Simulation summary

rev-vdW-DF2//r²SCAN+rVV10 gives the reaction O-H* + Hf(NMe2)4 → O-Hf(NMe2)3* + HNMe2 (Hf(NMe2)4 = tetrakis(dimethylamido)hafnium) at a full inhibitor layer of butanethiol (bound by BuSH + OH* → C4H9S* + H2O; 5.8 per nm²), less one molecule per cell, on hydroxylated hexagonal La₂O₃(0001) slab with a surface OH concentration of 10.0 nm⁻² (1.20 nm² supercell) (remark: not checked against measurements; from a constrained structure, not a true saddle; the slab has a lower form; the surface has many forms, and lower ones may exist) a transition-state energy relative to the separated reactants of 4.82 eV, an activation barrier relative to the adsorbed state of 5.45 eV and a transition-state energy difference between the inhibited and uninhibited surfaces (inhibited − uninhibited, each at its best site) of 6.11 eV.
ωB97M-V//r²SCAN+rVV10 gives the reaction HfCl4 → HfCl3* + Cl* at a full inhibitor layer of octylphosphonic acid (bound by OctPO3H2 + OH* → PC8H17O3* + H* + H2O; 5.0 per nm²) on amorphous HfO2 with 6.7 OH per nm² (1.19 nm² cell) (remark: not checked against measurements; from a constrained structure, not a true saddle; one patch of a glass that a learned potential made; the reference layer relaxed to a lower form) a transition-state energy relative to the separated reactants of 2.28 eV, an activation barrier relative to the adsorbed state of 2.69 eV and a transition-state energy difference between the inhibited and uninhibited surfaces (inhibited − uninhibited, each at its best site) of 4.83 eV.
optB88-vdW//r²SCAN+rVV10 gives the reaction [C6H5N]H* + CoCp(CO)2 → [C6H5N]Co(CO)2* + CpH (CoCp(CO)2 = dicarbonyl(cyclopentadienyl)cobalt) at a full inhibitor layer of aniline (bound by aniline → C6H6N* + ½ H2; 2.0 per nm²) on clean Co(0001) surface (1.47 nm² supercell) (remark: not checked against measurements) a transition-state energy relative to the separated reactants of 0.64 eV, an activation barrier relative to the adsorbed state of 1.58 eV, a final-state energy with products adsorbed, relative to reactants at infinite separation of 0.16 eV and a reaction energy including product desorption, relative to the separated reactants of -0.51 eV.
ωB97M-V//r²SCAN+rVV10 predicts that the reaction [C2H3O2]* + RuCpEt(CO)2 → [C2H3O2]Ru(C5H5)Et(CO)* + CO (RuCpEt(CO)2 = dicarbonyl(cyclopentadienyl)(ethyl)ruthenium) at a full inhibitor layer of acetic acid (bound by AcOH + OH* → C2H3O2* + H2O; 3.4 per nm²) on amorphous SiO2 with 4.1 OH per nm² (1.45 nm² cell) (remark: not checked against measurements; an unconfirmed saddle; one patch of a glass that a learned potential made; the slab has a lower form) has a transition-state energy relative to the separated reactants of 1.68 eV and an activation barrier relative to the adsorbed state of 2.47 eV.
optB88-vdW//r²SCAN+rVV10 predicts that the reaction MoCl5 → MoCl4* + Cl* at a full inhibitor layer of butylphosphonic acid (bound by BuPO3H2 → PC4H10O3* + ½ H2; 4.8 per nm²) on bare Pt(111) (1.67 nm² cell) (remark: not checked against measurements; the inhibitors move aside, over an unknown barrier; the top may be a constrained point on the way into the layer) has a transition-state energy relative to the separated reactants of 1.56 eV and a transition-state energy difference between the inhibited and uninhibited surfaces (inhibited − uninhibited, each at its best site) of 3.90 eV.
rev-vdW-DF2//r²SCAN+rVV10 predicts that the reaction MoCl5 → MoCl4* + Cl* at a full inhibitor layer of (3-aminopropyl)triethoxysilane (bound by APTES → SiC7H18NO2* + C2H5O*; 1.3 per nm²) on clean W(110) surface (1.48 nm² supercell) (remark: not checked against measurements; from a constrained structure, not a true saddle; the reference layer relaxed to a lower form) has a transition-state energy relative to the separated reactants of -4.11 eV and a transition-state energy difference between the inhibited and uninhibited surfaces (inhibited − uninhibited, each at its best site) of 2.02 eV.
optB88-vdW//r²SCAN+rVV10 predicts that the reaction MoO2Cl2 → MoO2Cl* + Cl* at a full inhibitor layer of aniline (bound by aniline → C6H6N* + ½ H2; 4.0 per nm²) on Ru(0001), with a quarter layer of O in hcp hollows (2×2) (1.76 nm² cell) (remark: not checked against measurements; from a constrained structure, not a true saddle; the inhibitors move aside, over an unknown barrier; the top may be a constrained point on the way into the layer) has a transition-state energy relative to the separated reactants of 0.62 eV and an activation barrier relative to the adsorbed state of 1.39 eV.
rev-vdW-DF2//r²SCAN+rVV10 predicts that the reaction Mn(iPr-amd)2 → Mn(iPr-amd)* + iPr-amd* (Mn(iPr-amd)2 = bis(N,N'-diisopropylacetamidinato)manganese) at a full inhibitor layer of aniline (bound by aniline → C6H6N* + ½ H2; 4.5 per nm²), less one molecule per cell, on bare TiN(100) surface (1.78 nm² supercell) (remark: not checked against measurements; a surface atom is drawn up, over an unknown barrier; the top may be a constrained point on the way into the layer) has a transition-state energy relative to the separated reactants of 4.20 eV and a transition-state energy difference between the inhibited and uninhibited surfaces (inhibited − uninhibited, each at its best site) of 5.39 eV.
optB88-vdW//r²SCAN+rVV10 gives the reaction Ru(tmm)(CO)3 → Ru(tmm)(CO)2* + CO (Ru(tmm)(CO)3 = tricarbonyl(trimethylenemethane)ruthenium) at a full inhibitor layer of pyridine (bound by pyridine → C5H4N* + H*; 2.0 per nm²), less one molecule per cell, on amorphous MoO₃ surface bearing 4.1 OH groups per square nanometer, a model of the native oxide on Mo metal (1.46 nm² supercell) (remark: not checked against measurements; from a constrained structure, not a true saddle; one patch of a glass that a learned potential made) a transition-state energy relative to the separated reactants of 0.80 eV, an activation barrier relative to the adsorbed state of 1.72 eV and a transition-state energy difference between the inhibited and uninhibited surfaces (inhibited − uninhibited, each at its best site) of 0.31 eV.
rev-vdW-DF2//r²SCAN+rVV10 predicts that the reaction [C4H9S]* + AlHMe2 → Me* + [C4H9S]AlHMe (AlHMe2 = hydridodimethylaluminium) at a full inhibitor layer of butanethiol (bound by BuSH → C4H9S* + ½ H2; 6.1 per nm²) on clean Cu(111) surface (1.48 nm² supercell) (remark: not checked against measurements; from a constrained structure, not a true saddle; the top may be a constrained point on the way into the layer) has a transition-state energy relative to the separated reactants of 1.73 eV and an activation barrier relative to the adsorbed state of 2.04 eV.
r²SCAN+rVV10 gives the reaction MoCl5 → MoCl4* + Cl* at a full inhibitor layer of butylphosphonic acid (bound by BuPO3H2 + OH* → PC4H10O3* + H2O; 1.4 per nm²) on OH-terminated a-WO₃ (4.1 OH/nm²) as a model for tungsten native oxide (1.46 nm² supercell) (remark: not checked against measurements; from a constrained structure, not a true saddle; one patch of a glass that a learned potential made; the top may be a constrained point on the way into the layer) a transition-state energy relative to the separated reactants of -0.33 eV and a transition-state energy difference between the inhibited and uninhibited surfaces (inhibited − uninhibited, each at its best site) of 0.40 eV.
r²SCAN+rVV10 predicts that the reaction O-H* + Ru(tmm)(CO)3 → O-Ru(CO)3(tmm·H)* (Ru(tmm)(CO)3 = tricarbonyl(trimethylenemethane)ruthenium) at a full inhibitor layer of aniline (bound by aniline + OH* → C6H6N* + H2O; 3.6 per nm²) on Co native oxide surface model: wurtzite CoO(0001), 5.7 OH/nm², all bridging (1.40 nm² supercell) (remark: not checked against measurements; from a constrained structure, not a true saddle; the true top may be higher) has a transition-state energy relative to the separated reactants of 2.20 eV, an activation barrier relative to the adsorbed state of 2.89 eV and a transition-state energy difference between the inhibited and uninhibited surfaces (inhibited − uninhibited, each at its best site) of 2.00 eV.